Simulation summary

We ran PET-OMAD-S (machine-learned potential) on CuPt-ordered Ga2AsSb (#160) and found that its E_form is -0.19 eV/atom.